Computed values

isolated system of one neutral technetium atom and one neutral antimony atom, lowest-energy state found, zero impact parameter, as a function of c.m. collision energy / scalar-relativistic Hartree-Fock (remark: not checked against measurements) / distance of closest approach (at 1000 eV) 0.708 Å / distance of closest approach (at 3000 eV) 0.508 Å